Within MACE-MPA-0 (machine-learned potential), Ti2WNi (space group Fm-3m) (ε_[001] = +1%, uniaxial) (remark: without LO-TO splitting) is found to have a highest optical phonon frequency at Γ of 196 cm^-1.
Within DFT-PBEsol, Ca2Mg4SSe5 (space group P-1) is found to have a static ε_r of 18.9.
Within DFT-PBEsol, Ga4AlP2As3 (space group R3m) ((0001) plane strained biaxially by +1.5%) is found to have a lowest optical phonon frequency at Γ (imaginary shown as negative) of 45.46 cm^-1.
Within TASK, ordered Ge0.5Si0.5C (space group R3m) is found to have a theoretical smallest valence-to-conduction band gap at the same k-point of 3.468 eV.
Within PET-OMat-S (machine-learned potential), InGa3P3Sb (space group P3m1) is found to have a lowest optical phonon frequency at Γ (imaginary shown as negative) of 36.16 cm^-1.
Within AM05, SnSiGe2 (space group Pmn21) is found to have an average volume per atom of 25.2 Å³ per atom.
Within rMS-RPBEl, LaAuZn2 (space group R3m) (remark: doubtful: it includes the strain energy of another functional's geometry) is found to have a ΔH_f of -0.48 eV/atom.
Within rVV10, Sn3PtS4Se4 (space group P3m1) is found to have a lowest optical phonon frequency at Γ (imaginary shown as negative) of 62.18 cm^-1.